First-principles data

compound	symmetry	theory	result	observed
CuRh₂Zr	#225	DFT-r2SCAN	ρ 9.97 g cm⁻³; decomposition energy ΔE_d (compound minus competing phases) 75 meV/atom; cohesive energy (E_coh) 5.69 eV/atom; electronic DOS g(E_F) 0.79 per eV per atom	-
TaScB₄	#71	DFT-r2SCAN	ρ 7.96 g cm⁻³; decomposition energy ΔE_d (compound minus competing phases) -23 meV/atom; cohesive energy (E_coh) 7.07 eV/atom; electronic DOS g(E_F) 0.11 per eV per atom	-
Ti2AlB2	Cmmm	DFT-r2SCAN	ρ 4.23 g cm⁻³; decomposition energy ΔE_d (compound minus competing phases) 24 meV/atom; cohesive energy (E_coh) 5.89 eV/atom; electronic DOS g(E_F) 0.33 per eV per atom	-
L12 titanium trialuminide	-	DFT-r2SCAN	ρ 3.45 g cm⁻³; decomposition energy ΔE_d (compound minus competing phases) 33 meV/atom; cohesive energy (E_coh) 4.27 eV/atom; electronic DOS g(E_F) 0.55 per eV per atom	TiAl3 (D0_22, I4/mmm): density 3.369 g/cm³
Al₂ScYC₂O₂	#166	DFT-r2SCAN	ρ 4.04 g cm⁻³; decomposition energy ΔE_d (compound minus competing phases) 21 meV/atom; cohesive energy (E_coh) 6.42 eV/atom	-
calcium iodide	#164	rev-vdW-DF2	ρ 4.08 g cm⁻³; decomposition energy ΔE_d (compound minus competing phases) -652 meV/atom	density 3.96 g/cm³ (hexagonal)
BaCd2O3	Immm	DFT-r2SCAN	ρ 7.08 g cm⁻³; decomposition energy ΔE_d (compound minus competing phases) 20 meV/atom; cohesive energy (E_coh) 3.87 eV/atom	-
GaRu₃Sr₂	#166	DFT-r2SCAN	ρ 7.79 g cm⁻³; decomposition energy ΔE_d (compound minus competing phases) 223 meV/atom; cohesive energy (E_coh) 4.16 eV/atom; electronic DOS g(E_F) 0.60 per eV per atom	-
SnGaCa	#194	DFT-r2SCAN	ρ 4.95 g cm⁻³; decomposition energy ΔE_d (compound minus competing phases) -20 meV/atom; cohesive energy (E_coh) 3.31 eV/atom; electronic DOS g(E_F) 0.09 per eV per atom	-
Co₅CuS₈	#216	revTPSS	ρ 4.96 g cm⁻³; electronic DOS g(E_F) 0.32 per eV per atom	-
HfNbP	P-62m	DFT-r2SCAN	ρ 10.02 g cm⁻³; decomposition energy ΔE_d (compound minus competing phases) 133 meV/atom; cohesive energy (E_coh) 6.39 eV/atom; electronic DOS g(E_F) 0.964 per eV per atom	-
calcite-type gallium borate	-	DFT-r2SCAN	ρ 4.98 g cm⁻³; decomposition energy ΔE_d (compound minus competing phases) -28 meV/atom; cohesive energy (E_coh) 5.85 eV/atom	-
InSb₃Se₆	#160	r2SCAN+rVV10	ρ 5.92 g cm⁻³; decomposition energy ΔE_d (compound minus competing phases) 17 meV/atom; cohesive energy (E_coh) 3.10 eV/atom	-
TbAgSb2	P4/nmm	DFT-r2SCAN	ρ 8.62 g cm⁻³; decomposition energy ΔE_d (compound minus competing phases) -21 meV/atom; electronic DOS g(E_F) 0.27 per eV per atom	-
In₂Sc₄O₉	#165	DFT-r2SCAN	ρ 5.08 g cm⁻³; decomposition energy ΔE_d (compound minus competing phases) 45 meV/atom; cohesive energy (E_coh) 6.24 eV/atom	-
Ge₂Te₃	#166	optB86b-vdW	ρ 6.47 g cm⁻³; decomposition energy ΔE_d (compound minus competing phases) 46 meV/atom; electronic DOS g(E_F) 0.60 per eV per atom	-
Ga₃Cu₇Th₂	#10	DFT-r2SCAN	ρ 9.69 g cm⁻³; decomposition energy ΔE_d (compound minus competing phases) 6 meV/atom; cohesive energy (E_coh) 4.31 eV/atom; electronic DOS g(E_F) 0.44 per eV per atom	-
Sc₂Ba₃O₆	#139	DFT-r2SCAN	ρ 5.38 g cm⁻³; decomposition energy ΔE_d (compound minus competing phases) -11 meV/atom; cohesive energy (E_coh) 6.16 eV/atom	-
ScZrRu2	Fm-3m	DFT-r2SCAN	ρ 8.39 g cm⁻³; decomposition energy ΔE_d (compound minus competing phases) -10 meV/atom; cohesive energy (E_coh) 6.28 eV/atom; electronic DOS g(E_F) 0.39 per eV per atom	-
MnCuRbS₂	#67	DFT-r2SCAN	ρ 4.16 g cm⁻³; decomposition energy ΔE_d (compound minus competing phases) 6 meV/atom; cohesive energy (E_coh) 3.79 eV/atom	-
ordered Cd₀.₂Zn₀.₈Se	#119	r2SCAN+rVV10	ρ 5.43 g cm⁻³; decomposition energy ΔE_d (compound minus competing phases) 9 meV/atom; cohesive energy (E_coh) 2.96 eV/atom	-
SnGe₂O₆	#15	DFT-r2SCAN	ρ 5.00 g cm⁻³; decomposition energy ΔE_d (compound minus competing phases) 78 meV/atom; cohesive energy (E_coh) 4.88 eV/atom	-
BaMn2(PO4)2	R-3	r2SCAN+U	ρ 4.41 g cm⁻³; decomposition energy ΔE_d (compound minus competing phases) -6 meV/atom	-
Al₃ZnMg₂	#194	DFT-r2SCAN	ρ 3.03 g cm⁻³; decomposition energy ΔE_d (compound minus competing phases) 8 meV/atom; cohesive energy (E_coh) 2.65 eV/atom; electronic DOS g(E_F) 0.38 per eV per atom	-